Simulation summary

WCrB8 (C2/m) was studied in MACE-MPA-0 (machine-learned potential), where its bulk elastic modulus equals 304 GPa.

Within SevenNet-l3i5 (machine-learned potential), Zr4TiO10 (R-3m) is found to have a bulk elastic modulus of 235 GPa.

Within SevenNet-0 (machine-learned potential), PtNiSi (#216) is found to have a bulk elastic modulus of 184 GPa.

Within PET-OMat-S (machine-learned potential), CoRu$_{3}$Si$_{8}$ (#166) is found to have a bulk elastic modulus of 166 GPa.

LaPtSb (P-6m2) was studied in DFT-PBE, where its bulk elastic modulus equals 86 GPa.

ScMgBiSb (#129) was studied in PET-OMat-S (machine-learned potential), where its bulk elastic modulus equals 50 GPa.

As measured, Fe (Im-3m) has a bulk modulus of 169.8 GPa (293 K, soft iron). hcp Fe (P63/mmc) was studied in MACE-MPA-0 (machine-learned potential), where its bulk elastic modulus equals 203 GPa.

Within rigid-ion Morse (force field), SnSiO4 (P-421m) is found to have a bulk elastic modulus of 250 GPa.

CoFeF$_{4}$ (#65) was studied in SevenNet-0 (machine-learned potential), where its bulk elastic modulus equals 96 GPa.

Within PET-OMat-S (machine-learned potential), Rb$_{2}$WCl$_{6}$ (#225) is found to have a bulk elastic modulus of 12 GPa.

PbSi$_{4}$C$_{5}$ (#160) was studied in GFN1-xTB (tight binding), where its bulk elastic modulus equals 180 GPa.

When unstrained AgBr (rock salt, Fm-3m) is measured, the bulk modulus is 40.6 GPa (298 K, adiabatic, ultrasonic pulse). Within PET-OMAD-S (machine-learned potential), silver monobromide (AgBr) (#225) (on the lattice of AgCl) is found to have a bulk elastic modulus of 92 GPa.

MnCoC2O6 (R-3) was studied in PET-OMat-S (machine-learned potential), where its bulk elastic modulus equals 104 GPa.

Within MACE-MPA-0 (machine-learned potential), ZrTa (#65) (remark: doubtful: it relaxed to a cell whose proportions differ from the given one's by over 8%) is found to have a bulk elastic modulus of 130 GPa.

Within DFT (LDA), Li2AgAl (Fm-3m) (on the lattice of Li2AgSn) is found to have a bulk elastic modulus of 33 GPa.

Within DFT-PBEsol, CuNbO$_{3}$ (#167) is found to have a bulk elastic modulus of 229 GPa.

PbBi$_{2}$SnO$_{6}$ (#146) was studied in DFT (LDA), where its bulk elastic modulus equals 83 GPa.

HfTe2 (P-3m1) was studied in optB88-vdW, where its bulk elastic modulus equals 26 GPa.

HgZnS$_{2}$ (#186) was studied in WC, where its bulk elastic modulus equals 65 GPa.

Within PET-OMat-S (machine-learned potential), TiMo2NbO8 (Pmmm) (remark: doubtful: it relaxed to a cell whose proportions differ from the given one's by over 8%) is found to have a bulk elastic modulus of 202 GPa.

Mg$_{5}$Cd$_{2}$O$_{7}$ (#166) was studied in MACE-MPA-0 (machine-learned potential), where its bulk elastic modulus equals 143 GPa.

InAl$_{2}$N$_{2}$As (#44) was studied in PET-OMAD-S (machine-learned potential), where its bulk elastic modulus equals 120 GPa.

Within MACE-MPA-0 (machine-learned potential), Sn2Si3Ge5 (I-4m2) is found to have a bulk elastic modulus of 64 GPa.

Within PET-OMat-S (machine-learned potential), W$_{3}$Re (#123) is found to have a bulk elastic modulus of 302 GPa.